| Compound | Symmetry | Method | Remark | Mixing enthalpy with respect to P31m Al2InGa3As6 and P31m Al2InGa3N6 [meV atom⁻¹] |
|---|---|---|---|---|
| triclinic Al2InGa3As2N4 | P1 | AM05 | doubtful: it includes the strain energy of another functional's geometry | 160.2 |